DFT results

Q: What does r²SCAN+rVV10 with HSE06 band edges give for MoS2 on Mo0.25W0.75S2 (remark: this method failed a lab check: barrier for holes)?
A: The valence-band edge of Mo$_{0.25}$W$_{0.75}$S$_{2}$ above that of MoS$_{2}$ is 0.284 eV.

Q: What does r²SCAN+rVV10 with HSE06 band edges give for SnS2 on MoO3?
A: The conduction-band edge of SnS$_{2}$ above that of MoO$_{3}$ is 1.47 eV.

Task: estimate the HSE06 + SOC result for In0.1875Al0.125Ga0.6875P/AlAs0.8125P0.1875 on GaAs(001).
Answer: conduction-band edge of AlAs$_{0.8125}$P$_{0.1875}$ above that of In$_{0.1875}$Al$_{0.125}$Ga$_{0.6875}$P -0.135 eV, valence-band edge of In$_{0.1875}$Al$_{0.125}$Ga$_{0.6875}$P above that of AlAs$_{0.8125}$P$_{0.1875}$ 0.205 eV, calculated bandgap of In$_{0.1875}$Al$_{0.125}$Ga$_{0.6875}$P 1.89 eV and calculated bandgap of AlAs$_{0.8125}$P$_{0.1875}$ 1.96 eV

Task: estimate the r²SCAN+rVV10 result for the tetragonal TaO$_{2}$(100)/hexagonal Co(0001) interface.
Answer: W$_{sep}$ 1.95 J m⁻², minimum atom–atom distance between film and substrate 2.00 angstrom and work function difference (TaO$_{2}$ minus Co) -0.483 eV

Q: What does r²SCAN with HSE06 band edges give for the Hf/Si(111) interface?
A: The electron Schottky barrier is 0.310 eV and the hole Schottky barrier is 0.809 eV.
Measurements on Hf on Si find a Schottky barrier for electrons of 0.58 eV (300 K, n-type; average where reported values spread) and a Schottky barrier for holes of 0.9 eV (p-type).

Task: estimate the r²SCAN+rVV10 result for the cubic Fe(110)/monoclinic BeP$_{2}$(11$\bar{1}$) interface (remark: this method failed a lab check: work of separation).
Answer: W$_{sep}$ 2.45 J m⁻²

Q: What does r²SCAN+rVV10 give for the monoclinic La$_{2}$SiO$_{5}$(100)/hexagonal MgTe(10$\bar{1}$0) interface?
A: The W$_{sep}$ is 1.16 J m⁻², the minimum atom–atom distance between film and substrate is 1.96 angstrom and the dipole-induced potential shift at the interface is -2.85 eV.

Task: estimate the r²SCAN+rVV10 with HSE06 band edges result for TaN(10$\bar{1}$1) [P$\bar{6}$m2] on tetragonal BaSe$_{3}$(100), fit 3 (remark: this method failed a lab check: a barrier's change between two metals on one substrate).
Answer: electron Schottky barrier 1.54 eV and hole Schottky barrier 0.317 eV